DFT results

We ran HSE06@PBE on BaBr2 (P-62m) (on the lattice of BaCl2) and found that its theoretical direct gap Eg,dir is 4.626 eV.